At the PBEsol level, the band of the antisymmetric Si-O stretch of O bonded to two Si (one mode per cell) at the reacting site before the step O-SiMe3* + AlCl3 → O-AlCl2* + SiMe3Cl (earlier: SiMe3(NMe2) binds at O-H and loses NMe2 as HNMe2) on α-cristobalite SiO2(101) with 4.9 single silanols per nm² (1.6 nm² cell) shows a mean length of the bonds involved in the stretch of 1.637 angstrom. At the rev-vdW-DF2 level, the band of the O-H stretch of hydrogen-bonded OH bonded to two Al (the higher in wavenumber of 2 such; one mode per cell) at the reacting site before the step O-SiMe3* + ZnEt2 → O-ZnEt* + SiMe3Et (earlier: SiMe3(NMe2) binds at O-H and loses NMe2 as HNMe2) on hydroxyl-terminated α-Al₂O₃(0001) (15.3 μ-OH/nm²) (1.4 nm² supercell) shows a mean length of the bonds involved in the stretch of 0.967 angstrom. According to PBEsol, the band of the C-C stretch of CH bonded to two C and Ru (mixed with the bend of CH bonded to two C and Ru; the 5th highest in wavenumber of 5 such; one mode per cell) at the reacting site after the step RuCp2 → Ru(C5H5)* + C5H5* on bare Ru(0001) (1.0 nm² cell) (remark: the product may have lower forms) has a mean length of the bonds involved in the stretch of 1.471 angstrom. According to rev-vdW-DF2, the band of the Si-O stretch of O bonded to Ga and Si (mixed with the Ga-O stretch of O bonded to Ga and Si; one mode per cell) at the reacting site before the step O-SiH2(NHtBu)* + H2O → O-SiH2(OH)* + tBuNH2 (earlier: SiH2(NHtBu)2 binds at O-H and loses NHtBu as tBuNH2) on amorphous InGaZnO₄ surface carrying 6.9 × 10¹⁴ OH/cm² (1.2 nm² supercell) (remark: one small patch, and a learned potential made the glass) has a mean length of the bonds involved in the stretch of 1.639 angstrom. At the rev-vdW-DF2 level, the band of the antisymmetric Si-C stretch of CH3 bonded to Si (mixed with the rock of CH3 bonded to Si; 2 modes per cell) at the reacting site after the step O-H* + SiMe3(NMe2) → O-SiMe3* + HNMe2 on amorphous HfO2 with 6.7 OH per nm² (1.2 nm² cell) (remark: one small patch, and a learned potential made the glass; the product may have lower forms) shows a mean length of the bonds involved in the stretch of 1.884 angstrom. At the PBEsol level, the band of the symmetric Ge-H stretch of GeH3 bonded to Si (2 modes per cell) at the reacting site after the step Ge2H6(g) → GeH3* + GeH3* (at the two atoms of one dimer (bare Si and bare Si)) on Si₀.₅Ge₀.₅(001)(2×1) with chemisorbed H on all spectator sites (2.5 nm² supercell) (remark: the product may have lower forms) shows a mean length of the bonds involved in the stretch of 1.538 angstrom.